1. L12 MnPt3 [Pm-3m], Pd substituting for Mn, 1 in 8: HSE density of states within about 0.4 eV of the Fermi level 0.581 states/eV per atom, spin polarisation near the Fermi level -1.27 %, net spin moment of the cell 35.79 μB, largest spin moment on one atom 4.365 μB
2. SiGe [Pmmn], neutral point defect Li_i, Ge-rich limit, 32-atom supercell: LDA (remark: doubtful: it includes the strain energy of another functional's geometry) formation energy -0.08 eV
3. Sc4RuCu2Ga [R-3m], neutral Ga-on-Sc antisite (next to 4 Cu, 1 Ga, 3 Ru and 6 Sc), 32-atom cell: r2SCAN+SOC density of states within about 0.4 eV of the Fermi level 0.558 states/eV per atom
4. BaZn2 [Imma], point defect La_Ba, 1 in every 8 substituted: HSE density of states within about 0.4 eV of the Fermi level 0.595 states/eV per atom
5. TaMoSi [P-62m], (10-10) surface, slab thickness = 17.9 Å: rev-vdW-DF2 density of states within about 0.2 eV of the Fermi level 0.482 states/eV per atom
6. WRuCu2Al6 [Amm2], (010) surface, slab thickness = 4.3 Å: HSE (remark: doubtful: it includes the strain energy of another functional's geometry) surface energy 1.42 J/m²
7. MgCoF5 [C2/c], neutral point defect V_F (site 3 of 3), 28-atom supercell: r2SCAN+rVV10 (remark: not the ground state) net spin moment of the cell 15 μB, largest spin moment on one atom 3.130 μB
8. Nb5Mo3 [P4/mmm]: GGA-PBEsol elastic constant C33 367.9 GPa, elastic constant C44 56.53 GPa, Poisson's ratio (Hill average) 0.345, longitudinal speed of sound in a polycrystal 5.819 km/s, transverse speed of sound in a polycrystal 2.829 km/s, elastic Debye temperature 371.1 K
9. Zr3Ta5C8 [C2/m]: rev-vdW-DF2 density of states within about 0.4 eV of the Fermi level 0.278 states/eV per atom
10. Ba2Ag3ZnAl4 [P-4m2]: r²SCAN density of states within about 0.4 eV of the Fermi level 0.557 states/eV per atom
11. B19 MoPt: HSE computed band gap 0.00 eV
12. Rh3Pd [I4/mmm]: GGA-PBEsol volume 13.7 Å³ per atom
13. molybdenum diarsenide [Cmc21], (110) surface, slab thickness = 9.3 Å: r2SCAN+SOC density of states within about 0.2 eV of the Fermi level 0.599 states/eV per atom
14. AgAl [P4/mmm], (100) surface, 4.3 Å film: MACE-MPA-0 (machine-learned potential) surface energy 0.85 J/m²
15. W2VSnS8 [Cm], point defect Ta_W (site 1 of 2), 1 in every 4 substituted: LDA (remark: doubtful: it includes the strain energy of another functional's geometry) substitution energy -0.78 eV
16. Mg2ScGe [P4/mmm], neutral point defect V_Sc, 32-atom supercell, elemental reference states: HSE (remark: doubtful: it includes the strain energy of another functional's geometry) formation energy 1.21 eV